Computed values

According to HISS, an In vacancy near the interface of Al2O3 on an In-terminated InP(001) surface (0.2 Å into the InP from interface 1, the upper cation-terminated (001) face of InP against Al2O3, site bonded to 3 O + 2 P) (remark: one site in one model; the defect moves or rebonds away from this site; includes a wider rearrangement of the stack; the same calculation in HSE06 missed its lab check) has an E(+3/+1) − E_V, with E_V of InP of 1.07 eV.